First-principles data

When the (100) surface of ZrFeSi (Pnma) is calculated with DFT (r2SCAN), the surface formation energy is 2.60 J m-2.

When the (102) surface of KBrO4 (Pnma) is calculated with DFT (r2SCAN), the surface formation energy is 0.34 J m-2.

We ran DFT (r2SCAN) on the (105) surface of Cu2CdSiS4 (I-42m) and found that its surface formation energy is 0.52 J m-2.

We ran r²SCAN+U on monoclinic Na₂FeAlSi₄O₁₂(2 2 -1) (C2) and found that its surface formation energy is 1.29 J m-2.

When hexagonal HfTa₂(11-23) (P6₃/mmc) is calculated with DFT (r2SCAN), the surface formation energy is 2.29 J m-2.

We ran DFT (r2SCAN) on the (10-3) surface of Sr3ZnIn (P21/m) and found that its surface formation energy is 0.52 J m-2.

We ran DFT (r2SCAN) on the (100) surface of Sr2ZnAl7 (P4mm) and found that its surface formation energy is 0.92 J m-2.

We ran DFT (r2SCAN) on monoclinic Ba₃Ag₃Zn(1 0 0) (C2/m) and found that its surface formation energy is 0.46 J m-2.

We ran DFT (r2SCAN) on the (110) surface of ZnPo (F-43m) and found that its surface formation energy is 0.25 J m-2.

When cubic Li₂PtIn(2 2 1) (F-43m) is calculated with r²SCAN+rVV10, the surface formation energy is 1.07 J m-2.

We ran DFT (r2SCAN) on tetragonal BaSn₂P₂(1 0 0) (P4₂mc) (remark: perhaps lowered by a distortion) and found that its surface formation energy is 0.83 J m-2.

When orthorhombic ordered Mg₀.₂Zn₀.₈O(5 1 0) (Cmc2₁) is calculated with DFT (r2SCAN), the surface formation energy is 1.19 J m-2.

We ran DFT (r2SCAN) on monoclinic CaMg₂NiGe₃(1 0 -1) (C2/m) (treated as non-magnetic) and found that its surface formation energy is 0.79 J m-2.

We ran DFT (r2SCAN) on orthorhombic CdBeS₂(1 0 0) (Pna2₁) and found that its surface formation energy is 0.48 J m-2.

When orthorhombic ZrPdSb(1 1 2) (Pnma) is calculated with DFT (r2SCAN), the surface formation energy is 1.16 J m-2.

When Cs₂AgBiCl₆ double perovskite(1 1 0) (Fm-3m) is calculated with r²SCAN+rVV10, the surface formation energy is 0.29 J m-2.

When hexagonal PaZnGa(11-24) (P6₃/mmc) is calculated with DFT (r2SCAN), the surface formation energy is 1.46 J m-2.

We ran DFT (r2SCAN) on the (110) surface of BeAs2 (I4122) and found that its surface formation energy is 0.29 J m-2.

We ran DFT (r2SCAN) on A15 Cr₃Si(3 1 0) and found that its surface formation energy is 2.54 J m-2.

We ran r²SCAN+rVV10 on the (110) surface of Cd3ZnS4 (I-42m) and found that its surface formation energy is 0.61 J m-2.

When monoclinic SrGa₄Se₇(0 1 2) (Pc) is calculated with r²SCAN+rVV10 (remark: perhaps lowered by a distortion), the surface formation energy is 0.57 J m-2.

When the (110) surface of AgCuHgSiSe4 (I-4) is calculated with DFT (r2SCAN), the surface formation energy is 0.42 J m-2.

We ran DFT (r2SCAN) on orthorhombic ordered Cd₀.₂Zn₀.₈O(1 0 0) (Cmc2₁) and found that its surface formation energy is 1.08 J m-2.

When hexagonal Zr₅Sn₃N(10-12) (P6₃/mcm) is calculated with DFT (r2SCAN), the surface formation energy is 1.53 J m-2.

We ran DFT (r2SCAN) on orthorhombic SmMnSi₂(0 1 0) (Cmcm) and found that its surface formation energy is 1.33 J m-2.

We ran DFT (r2SCAN) on monoclinic La₃Re₂O₁₀(1 1 1) (C2/m) and found that its surface formation energy is 0.74 J m-2.

We ran r²SCAN+rVV10 on monoclinic Ba₂VS₄(0 1 1) (P2₁/m) and found that its surface formation energy is 0.45 J m-2.

We ran DFT (r2SCAN) on triclinic CaSi₂O₅(2 1 1) and found that its surface formation energy is 0.77 J m-2.

We ran DFT (r2SCAN) on monoclinic NiPtGe₂(0 0 1) (P2₁/m) (treated as non-magnetic) and found that its surface formation energy is 1.37 J m-2.

When tetragonal ordered Mg₂In₂.₅Al₀.₅(1 0 0) (P4/m) is calculated with DFT (r2SCAN), the surface formation energy is 0.55 J m-2.

When orthorhombic Y₄Ga₂O(0 1 0) (Cmce) is calculated with DFT (r2SCAN), the surface formation energy is 0.92 J m-2.

When the (01-11) surface of Li2BaMg(PO4)2 (P-3) is calculated with DFT (r2SCAN), the surface formation energy is 0.79 J m-2.